First-principles data

Within HSE06+BSE, AgSnGaF6 (silver tin gallium fluoride) in P3 (-3% biaxial strain in the (0001) plane) is found to have a binding energy of the lowest Q = 0 exciton of 2.298 eV, an E_X (lowest bright state) of 4.560 eV and a refractive index n at 589 nm with electron-hole interaction of 1.875.
Ag3AsS4 in I-42m was studied in r²SCAN, where its a-axis length equals 5.726 Å, its unit-cell parameter c equals 11.10 Å, its theoretical density equals 4.808 g/cm^3 and its mean nearest-neighbour distance equals 2.333 Å.
KAuCl2 in R-3m was studied in mTASK, where its electron effective mass equals 1.31 m_e.
Ba2TlTaO6 in Fm-3m was studied in HSE, where its enthalpy of formation equals -2.52 eV/atom.
Within HSE, LiCu3 in R-3m is found to have a computed band-gap energy of 0.00 eV.
VMoN2 (vanadium molybdenum nitride) in P-3m1 was studied in optB88-vdW, where its computed band-gap energy equals 0.00 eV.
Within LDA, WTi2Si6 (tungsten titanium silicide) in C222 (on the lattice of WMo2Si6) is found to have a density of electronic states g(E) within roughly 0.2 eV on either side of the Fermi level of 0.296 states/eV per atom.
Mn2SnO4 (manganese tin oxide) in Cmmm was studied in GGA-PBEsol, where its magnetic moment per atom equals 0.00 μB/atom. Measurements on Mn2SnO4 (inverse spinel, Fd-3m) find a saturation moment per atom of 0.0529 μB (low temperature, canted spins).
Within HSE, YPd intermetallic in Cmcm is found to have a lowest zone-center optical phonon frequency (negative if imaginary) of 91.89 cm-1.
Ti2Ge5C7 in R3m was studied in HSE, where its lowest zone-center optical phonon frequency (negative if imaginary) equals 57.53 cm-1.
Within GGA-PBEsol, CdZn3Ge2O8 in R-3m is found to have a volume per atom of 10.9 Å³/atom.
Within GFN1-xTB (tight binding), 1T-NbSe2 (+1.8% shear strain between [11-20] and [0001]) is found to have a density of electronic states g(E) within roughly 0.2 eV on either side of the Fermi level of 1.216 states/eV per atom, a mean carrier speed at the Fermi energy of 2.030 10⁵ m/s, a strain energy per atom of 0.726 meV atom⁻¹ and a τ of 0.751 GPa.
1T-SnSe2 (-1.5% biaxial strain in the (0001) plane) was studied in evGW0@r2SCAN, where its computed direct gap E_g,dir equals 2.001 eV. As measured, unstrained SnSe2 (CdI2 type (C6), P-3m1) has a smallest direct gap of 1.62 eV (direct transition, optical absorption).
Within M11, AlBN2 in R3m (+1.6% uniaxial strain along [0001]) is found to have a computed band-gap energy of 9.59 eV.
CoSi (cobalt silicide) in Pnma (+2.4% biaxial strain in the (001) plane) was studied in LDA, where its density of electronic states g(E) within roughly 0.2 eV on either side of the Fermi level equals 0.714 states/eV per atom.
CoCu2 in C2/m was studied in LDA, where its density of electronic states g(E) within roughly 0.2 eV on either side of the Fermi level equals 1.014 states/eV per atom, its spin polarization ratio near the Fermi energy equals -69.09 % and its largest local spin magnetic moment μ_spin equals 1.447 Bohr magnetons.